Computed values

With r2SCAN+rVV10, we obtain for MgIn2Se4 [P-1] a shortest Mg–Se distance of 2.53 Å and a shortest In–Se distance of 2.55 Å.
With DFT (r2SCAN), we obtain for Rh2Y3Zn9 [Immm, orthorhombic] a NN Zn–Zn separation of 2.51 Å, a shortest Rh–Zn distance of 2.58 Å, a shortest Y–Rh distance of 2.95 Å and a shortest Y–Zn distance of 2.96 Å.
With r2SCAN+rVV10, we obtain for C15H14N2O2 [Pc, monoclinic] a shortest H–O distance of 1.03 Å, a shortest C–H distance of 1.08 Å, a shortest C–O distance of 1.23 Å, a shortest C–N distance of 1.30 Å and a NN C–C separation of 1.39 Å.
Calculations on CeLaLi2S4 [P2/m, monoclinic] with DFT (r2SCAN) yield a shortest Li–S distance of 2.81 Å, a shortest Ce–S distance of 2.85 Å and a shortest La–S distance of 2.88 Å.
With r2SCAN+rVV10, we obtain for BiInSr [P3m1, trigonal] a shortest In–Bi distance of 3.03 Å and a shortest Sr–In distance of 3.38 Å.
Calculations on Ag2Cl9Rb3Sn [P-3m1, trigonal] with r2SCAN+rVV10 yield a shortest Sn–Cl distance of 2.47 Å, a shortest Ag–Cl distance of 2.57 Å and a shortest Rb–Cl distance of 3.35 Å.
With DFT (r2SCAN), we obtain for ordered Ta0.5Nb1.5Se [C2/m, monoclinic] a shortest Nb–Se distance of 2.62 Å and a shortest Ta–Se distance of 2.81 Å.
Calculations on K5PaTe5 [C2/m, monoclinic] with r2SCAN+rVV10 yield a shortest Pa–Te distance of 2.97 Å and a shortest K–Te distance of 3.31 Å.
With DFT (r2SCAN), we obtain for Ga2La3Ni [Pnma, orthorhombic] a shortest Ni–Ga distance of 2.59 Å and a shortest La–Ni distance of 2.92 Å.
With r2SCAN+rVV10, we obtain for Na3Ca2YbBiSb2 [Amm2] a shortest Na–Bi distance of 3.05 Å, a shortest Na–Sb distance of 3.06 Å, a shortest Yb–Bi distance of 3.31 Å and a shortest Ca–Sb distance of 3.36 Å.
Calculations on Pt3Ta2Zn [P4/mmm, tetragonal] with DFT (r2SCAN) yield a shortest Pt–Zn distance of 2.69 Å, a shortest Ta–Pt distance of 2.80 Å and a NN Pt–Pt separation of 2.83 Å.
Calculations on Ag6Al6La [Immm, orthorhombic] with DFT (r2SCAN) yield a shortest Ag–Al distance of 2.69 Å, a NN Al–Al separation of 2.69 Å and a shortest La–Ag distance of 3.15 Å.
Calculations on CaIrP [I4_1md, tetragonal] with DFT (r2SCAN) yield a shortest Ir–P distance of 2.28 Å and a shortest Ca–Ir distance of 3.00 Å.
With DFT (r2SCAN), we obtain for H3Li4MgN3 [Imm2, orthorhombic] a shortest N–H distance of 1.02 Å, a shortest Li–N distance of 1.96 Å and a shortest Mg–N distance of 2.07 Å.
Calculations on AgBiRb2 [Cmcm, orthorhombic] with r2SCAN+rVV10 yield a shortest Ag–Bi distance of 2.77 Å and a shortest Rb–Bi distance of 3.75 Å.
Calculations on B2Br8KRb [R-3, rhombohedral] with r2SCAN+rVV10 yield a shortest B–Br distance of 2.01 Å, a shortest K–Br distance of 3.31 Å and a shortest Rb–Br distance of 3.55 Å.